With PBE0-D4//rev-vdW-DF2, we obtain for solid Ti2(C6H15NSi)2(NMe2)4 (C6H15NSi has SMILES CC(C)(C)[Si](C)(C)[N-2]) (P21/c molecular crystal with 2 formula units in the primitive unit cell) (remark: the same calculation in rev-vdW-DF2 missed its lab check on differences between like compounds; melting and decomposition are ignored; this method overstates metal-organics' vapor pressures, on average over tenfold) a log10 of the 25 °C saturation vapor pressure in Pa of -1.4, a log10 of the 125 °C saturation vapor pressure in Pa of 3.7, a log10 of the 175 °C saturation vapor pressure in Pa of 5.4, a log10 of the 225 °C saturation vapor pressure in Pa of 6.8 and an equilibrium sublimation temperature at p = 1 Torr of 360 K.